r2SCAN run on TiRhPtGa (space group I-4m2) finished: average interband ε₂ between 800 and 2500 nm = 30